Simulation summary

compound, system, functional, remark, initial-state ΔBE(Zn 1s) vs. the Zn mean in the defect-free film [eV], "ΔEB(Zn 1s, initial state) with respect to the same site in the defect-free cell [eV]"
a-In-Zn-O (cation ratio In:Zn = 1:5), "Zn atom (bonded to 4 O; 3.40 Å from the defect) at an O vacancy holding one H (charge -1; as H on metal; the missing O was bonded to 1 In and 3 Zn; nearest metals Zn at 1.8 Å, Zn at 2.2 Å, In at 2.3 Å, Zn at 2.5 Å and Zn at 3.1 Å)", r²SCAN, "not checked against measurements; a learned potential made the glass; it may ionize in a larger cell; metals trap two of the electrons, and in HSE06 such forms are almost never as stable as charge +1; without the cell's charged background, about 0.2 eV higher per unit of positive charge; with the core hole its sign may differ", -0.45, -0.18